PET-OMat-S (machine-learned potential) gives NbP (I4$_1$md, no. 109) (-2% biaxial strain in the (110) plane) an energy relative to the unstrained cell of 17.52 meV/atom and a mean in-plane stress, positive in tension of -9.062 GPa.

GFN1-xTB (tight binding) predicts that ordered Ge$_{0.25}$Si$_{0.75}$ (P3m1, no. 156) (+2.4% biaxial strain in the (0001) plane) has an energy relative to the unstrained cell of 13.35 meV/atom and a mean in-plane stress, positive in tension of 3.738 GPa.

PET-OMat-S+D3(BJ) (machine-learned potential) gives SnSSe (C2/m, no. 12) (-1.5% uniaxial strain along [010]) an energy relative to the unstrained cell of 1.653 meV/atom and a uniaxial stress, positive in tension of -1.500 GPa.

AM05 gives hexagonal-diamond Ge (P63/mmc) (+1.6% uniaxial strain along [11-20]) an energy relative to the unstrained cell of 2.055 meV/atom and a uniaxial stress, positive in tension of 1.746 GPa.

MACE-MPA-0 (machine-learned potential) gives tetragonal rutile SnO$_2$ (-1.6% biaxial strain in the (001) plane) an energy relative to the unstrained cell of 5.420 meV/atom and a mean in-plane stress, positive in tension of -4.416 GPa.

MACE-MPA-0 (machine-learned potential) predicts that InGaNAs (P3m1, no. 156) (+2.4% uniaxial strain along [11-20]) has an energy relative to the unstrained cell of 2.355 meV/atom and a uniaxial stress, positive in tension of 1.610 GPa.

MACE-MPA-0 (machine-learned potential) gives Mg$_2$Mn$_3$AlSe$_8$ (R$\bar{3}$m, no. 166) (+2% biaxial strain in the (11-20) plane, other dimensions held) an energy relative to the unstrained cell of 7.369 meV/atom and a mean in-plane stress, positive in tension of 2.456 GPa.

PET-OMAD-S+D3(BJ) (machine-learned potential) gives SbSeI (Pnma, no. 62) (+0.5% uniaxial strain along [100]) an energy relative to the unstrained cell of 0.080 meV/atom and a uniaxial stress, positive in tension of 0.180 GPa.

PET-OMat-S (machine-learned potential) gives Cd$_4$MnS$_5$ (R3m, no. 160) (-1% biaxial strain in the (0001) plane) an energy relative to the unstrained cell of 1.503 meV/atom and a mean in-plane stress, positive in tension of -0.954 GPa.

PBE+D3(BJ) predicts that ordered MoS$_{1.5}$Se$_{0.5}$ (P3m1, no. 156) (+3.6% uniaxial strain along [11-20], other dimensions held) has an energy relative to the unstrained cell of 13.95 meV/atom and a uniaxial stress, positive in tension of 6.865 GPa.

PET-OMat-S (machine-learned potential) gives WNb$_2$VO$_8$ (Pm, no. 6) (-3% uniaxial strain along [100]) (remark: doubtful: it relaxed to a cell whose proportions differ from the given one's by over 8%) an energy relative to the unstrained cell of 3.832 meV/atom and a uniaxial stress, positive in tension of -3.315 GPa.

CHGNet 0.3.0 (machine-learned potential) gives Pt5NiSi3 (Amm2) (-3% biaxial strain in the (001) plane) (remark: doubtful: it relaxed to a cell whose proportions differ from the given one's by over 8%) an energy relative to the unstrained cell of 8.086 meV/atom and a mean in-plane stress, positive in tension of 0.326 GPa.

LDA gives Pb$_2$SnS$_2$Se (Imm2, no. 44) (+3% biaxial strain in the (001) plane) an energy relative to the unstrained cell of 15.63 meV/atom and a mean in-plane stress, positive in tension of 3.142 GPa.

MACE-MPA-0 (machine-learned potential) gives Bi$_2$RuFeO$_6$ (R3, no. 146) (-1.2% biaxial strain in the (0001) plane) (remark: not the ground state) an energy relative to the unstrained cell of 2.382 meV/atom and a mean in-plane stress, positive in tension of -2.521 GPa.

MACE-MPA-0 (machine-learned potential) gives A15 Ti$_3$Ir (-3% biaxial strain in the (111) plane) an energy relative to the unstrained cell of 20.30 meV/atom and a mean in-plane stress, positive in tension of -7.571 GPa.

bond-order (force field) predicts that sphalerite ZnTe (+1.6% biaxial strain in the (001) plane) has an energy relative to the unstrained cell of 2.730 meV/atom and a mean in-plane stress, positive in tension of 0.958 GPa.